Simulation summary

Calculations on germanium on a silicon site at a coherent twin boundary (CTB) on (111) in silicon (Si) (Fd-3m, No. 227) (charge state 0, relative to its bulk site) with PBEsol on rescaled r²SCAN geometries (VASP) (remark: not checked against measurements) yield a site energy (1.2 Å from the fault's middle, in hexagonal stacking) of -0.013 eV and a site energy (2.0 Å from the fault's middle, in cubic stacking) of 0.005 eV.
With r²SCAN with HSE06 band edges, we obtain for H on N's site in BN (F-43m) a zero phonon line (hole capture at charge +1) of 3.18 eV, a relaxation energy (hole capture at charge +1) of 1.01 eV, a mean phonon energy (hole capture at charge +1) of 163 meV, a lower bound on the Huang Rhys factor (hole capture at charge +1) of 6.2, a classical barrier to nonradiative capture (hole capture at charge +1) of 1.17 eV and an emission width at 300 K (hole capture at charge +1) of 0.96 eV.
Calculations on a Cr dopant on a Hf site in monoclinic hafnia (M_tot = 1 μ_B at q = +1, M_tot = 2 μ_B at q = 0) with DD-r²SCAN + one-dimensional multiphonon theory with HSE06 coupling (remark: the host also self-traps holes; from an extrapolated curve; such values missed their lab check badly, and real capture can be far faster) yield a direct multiphonon capture cross-section at 300 K (hole capture at charge 0) of 1.2e-15 cm².
Calculations on an O atom (of a hydroxyl; neighbours Ga at 1.89 Å (which has 4 O), Ga at 2.00 Å (5 O); H at 0.967 Å; 0.97 Å from the defect) at interstitial H (charge +1; as a hydroxyl; nearest metals Ga at 2.5 Å, Ga at 2.5 Å, Ga at 2.7 Å, Ga at 2.8 Å and Ga at 3.1 Å) in a-In-Ga-O (cation ratio In:Ga = 1:5) with r2SCAN (remark: not checked against measurements; a learned potential made the glass; without the cell's charged background, about 0.2 eV higher per unit of positive charge; with the core hole its sign may differ) yield an initial-state O 1s binding-energy shift (relative to its element's mean in the defect-free film) of 0.98 eV and an initial-state O 1s binding-energy shift (relative to the same atom without the defect) of 1.25 eV.
With RPBE-D3//r²SCAN+rVV10, we obtain for AsH2(tBu) adsorbed on α-cristobalite SiO2(101) with 4.9 single silanols per nm² (associative (non-dissociative) adsorption at 0.61 nm⁻²) (remark: the same calculation in r2SCAN+rVV10 missed its lab check) an adsorption energy (negative if bound) of -0.47 eV.
With ωB97M-V/C-PCM//B3LYP-D4, we obtain for the aqueous cleavage of the Si-C bond of Si(OSiH3)2(OH)-CH3 (a cluster model of a low-k organosilicate) by HF (3 further explicit waters, etchant at 1 mol/L, associative path) (remark: this method missed its lab check) a Gibbs energy barrier at 25 °C (largest rise from the reactants or any minimum reached first) of 175.9 kJ/mol and a log10 of the Eyring rate per bond in s⁻¹ (25 °C, 1 mol/L of etchant) of -18.0.
With r2SCAN, we obtain for N on O's site in amorphous In-Zn oxide (In:Zn = 5:1) (charge -1, as a nitride ion, with N bonded to Zn at 1.94 Å, In at 2.15 Å, In at 2.17 Å, In at 2.18 Å) (remark: a learned potential made the glass; in a larger cell the conduction band may take its electrons) a highest harmonic wavenumber of the defect's atoms, with the host held of 594 cm-1 and a Bader charge of that N of -1.52 e.
Calculations on the gas-phase dissociative ionization e⁻ + IrHCl → IrCl⁺ + H + 2 e⁻ with CCSD(T)//ωB97X-D3(BJ) (remark: not checked against measurements) yield a thermochemical threshold energy at 0 K of 11.95 eV.
Calculations on the vapor-phase exchange reaction of Si(CH3)3(N(CH3)2) with Zn(C2H5)2 producing Si(CH2CH3)(CH3)2(N(CH3)2) and Zn(C2H5)(CH3) with PBE0-D3(BJ)//ωB97X-D3(BJ) (remark: not checked against measurements) yield an activation enthalpy at 298 K (from separated reactants, singlet path) of 146.8 kJ/mol.
Calculations on the reaction [C7H5O2]* + HfCl4 → Cl* + [C7H5O2]HfCl3 at a full inhibitor layer of benzoic acid (bound by PhCOOH + NH2* → C7H5O2* + NH3; 4.3 per nm²) on a-Si3N4 slab terminated by NH2 (4.3 nm⁻²) and NH (4.3 nm⁻²) (slab cell with a surface area of 1.16 nm²) with ωB97M-V//r²SCAN+rVV10 (remark: not checked against measurements; a higher saddle may lie on the way; its edge-sharing tetrahedra may be unusually reactive; one patch of a glass that a learned potential made; the slab has a lower form) yield a transition-state energy (relative to the separated reactants) of 2.04 eV and an activation barrier (from the adsorbed state) of 2.52 eV.
Calculations on a-In-Zn-O (cation ratio In:Zn = 1:3) (quenched structure 1, no defects) with LAK ΔSCF on r²SCAN geometries (remark: such values missed their lab check; a learned potential made the glass) yield a change in the mean binding-energy difference O 1s less In 3d (relative to crystalline In2O3) of -0.04 eV and a change in the mean binding-energy difference O 1s less Zn 2p (relative to crystalline ZnO) of -0.60 eV.
With harmonic transition-state theory on r²SCAN+rVV10//rev-vdW-DF2, we obtain for the decomposition of surface-bound CH3N(CH2)CH3 to surface-bound CH3N(CH)CH3 and hydrogen adatom on W(110) (remark: the same calculation in rev-vdW-DF2 missed its lab check on barriers) a log10 of the forward rate constant in s⁻¹ (200 °C) of 9.0, a log10 of the forward rate constant in s⁻¹ (300 °C) of 9.7, a log10 of the forward rate constant in s⁻¹ (400 °C) of 10.2 and a log10 of the backward rate constant in s⁻¹ (300 °C, per site at unit coverages) of 3.5.
With harmonic transition-state theory on RPBE//rev-vdW-DF2, we obtain for the reaction Ti(CH3CH(CH2)CH3)(CH3)Cl2* → Ti(CH3)Cl2* + CH3CH(CH2)CH3* on Al-terminated Al3Ti(110) a log10 of the forward rate constant in s⁻¹ (200 °C) of 9.7, a log10 of the forward rate constant in s⁻¹ (300 °C) of 10.4, a log10 of the forward rate constant in s⁻¹ (400 °C) of 10.9 and a log10 of the backward rate constant in s⁻¹ (300 °C, per site at unit coverages) of 8.2.
Calculations on gaseous MnO2 (name: manganese dioxide) with ωB97M-V//ωB97X-D3(BJ) (remark: spin-contaminated) yield a O 2p share of the orbital emptied by vertical ionization of 35 %, a Mn 3d share of the orbital emptied by vertical ionization of 33 %, a Mn 4s share of the orbital emptied by vertical ionization of 27 %, a share of the orbital emptied by vertical ionization that lies outside the free atoms' occupied shells of 4 % and a root-mean-square radius of the orbital emptied by vertical ionization of 1.4 Å.
With r2SCAN, we obtain for an O atom (bonded to 1 Ga and 2 Zn; 3.04 Å from the defect) at an O vacancy holding two H (charge +2; as one H on metal and a hydroxyl; the missing O was bonded to 2 Ga and 1 Zn; nearest metals Ga at 1.8 Å, Ga at 1.9 Å, Zn at 2.1 Å, Ga at 2.5 Å and Ga at 3.7 Å) in amorphous mixed oxide of indium, gallium and zinc in the atomic proportions 2:1:1 (remark: not checked against measurements; a learned potential made the glass; without the cell's charged background, about 0.2 eV higher per unit of positive charge; with the core hole its sign may differ) an initial-state O 1s binding-energy shift (relative to its element's mean in the defect-free film) of -0.35 eV and an initial-state O 1s binding-energy shift (relative to the same atom without the defect) of 0.17 eV.
Calculations on Be-Sn co-doped wurtzite AlN with 4.17% Be and 4.17% Sn on the cation sites (fully relaxed, single Al44Be2Sn2N48 SQS) with HSE06 (remark: the same calculation in r2SCAN+rVV10 missed its lab check) yield an optical permittivity perpendicular to c of 4.24 and an optical permittivity along c of 4.43.